* a-Si3N4 with 4.3 NH2/nm² and 4.3 NH/nm², reaction N-H* + Hf(NMe2)4 → N-Hf(NMe2)3* + HNMe2 (Hf(NMe2)4 = tetrakis(dimethylamido)hafnium) at a full inhibitor layer of butanoic acid (bound by nPrCOOH + NH2* → C4H7O2* + NH3; 4.3 per nm²), slab cell with a surface area of 1.16 nm²: r²SCAN+rVV10 (remark: not checked against measurements; from a constrained structure, not a true saddle; its edge-sharing tetrahedra may be unusually reactive; one patch of a glass that a learned potential made; the slab has a lower form) apparent barrier (transition state vs. separated reactants) 4.07 eV, Ea from the adsorbed state 4.81 eV, ETS(inhibited) − ETS(uninhibited), each at its best site 4.98 eV
* hafnon (HfSiO4), substitutional aluminum impurity at the silicon site (Al_Si), charge 0, spin 1/2, about Cs symmetry, nucleus: Si with 4 O at 1.62 to 1.64 Å, 3.95 Å from the atom with the most spin: hybrid DFT (HSE06) (remark: a lower, rearranged state exists; the isotropic part lacks core polarization) isotropic part of the ²⁹Si hyperfine tensor 1.22 MHz, A_dip(²⁹Si) (A∥ = A_iso + 2A_dip) -0.21 MHz
* T-phase (P42/nmc) Hf0.5Zr0.5O2 (112) film with 8 layers of metal ions and vacuum on both sides, orientation referred to a 3.6 Å × 3.6 Å × 5.2 Å cell, cation planes alternately Hf and Zr, 1 surface O per 37 Å² on each face replaced with 2 Cl apiece: one-shot HSE06 on r²SCAN+rVV10 orbitals and geometries (remark: not checked against measurements) ΔE_bulk of the parent phase relative to the m-phase (P21/c) 125.9 meV per cation
* gas-phase reaction Ge(iBu)4 → GeH(iBu)3 + Me2C=CH2: transition-state theory on r²SCAN-D4//PBE0-D3(BJ) (remark: not checked against measurements) log10 of the high-pressure-limit rate constant in s⁻¹ at 200 °C -23.0, log10 of the high-pressure-limit rate constant in s⁻¹ at 300 °C -16.5, log10 of the high-pressure-limit rate constant in s⁻¹ at 400 °C -11.9
* shorted TiN/BaTiO3/TiN ferroelectric capacitor (tetragonal P4mm film, all layers (001)-oriented), 16 cation planes thick, ending in TiO2 below and BaO above, rock-salt TiN strained to fit the film, abrupt single-domain model, polarized toward the top interface, planes counted from the interface that the polarization points away from: r²SCAN+rVV10 (remark: not checked against measurements; the electrode is strained by up to 6.1%) g(EF) for cation layer 13 0.23 per eV per cation, g(EF) for cation layer 14 0.0039 per eV per cation, g(EF) for cation layer 15 0.47 per eV per cation, g(EF) for cation layer 16 0.012 per eV per cation
* ligand redistribution MoOCl3(g) + AlH(CH3)2(g) → MoH(O)Cl2(g) + Al(CH3)2Cl(g): PW6B95-D3(BJ)//ωB97X-D3(BJ) (remark: not checked against measurements) 298 K reaction enthalpy -81.2 kJ mol⁻¹
* gas-phase reaction Cu(hfac)(NH3) → Cu(hfac) + NH3, hfac: hexafluoroacetylacetonato: PBE0-D3(BJ) (remark: this method missed its lab check) bond dissociation enthalpy (BDE) at 298 K 136.8 kJ mol⁻¹, reaction entropy at a temperature of 298 K and a pressure of 1 bar 129 J/(mol K)
* gas-phase dissociative electron attachment e⁻ + nBuNH2 → CH3CH2CH2CHNH2⁻ + H, parent molecule: butylamine: B2GP-PLYP-D3(BJ)//ωB97X-D3(BJ) (remark: not checked against measurements) thermochemical threshold at 0 K 4.18 eV